DFT results

LDA on r²SCAN+rVV10 geometries run on substrate-free HfO2 film with a thickness of 8 cation layers, cut parallel to the (011) plane of the polar Pca21 crystal, [001] polar axis, 1×2 in-plane cell, 1 OH⁻ per 74 Å² cell bound to the positive side, each balanced by one H⁺ bound to the negative side (remark: not checked against measurements; sensitive to the arrangement of H) finished: vacuum level of the positively polarized surface relative to the negatively polarized surface = -0.36 eV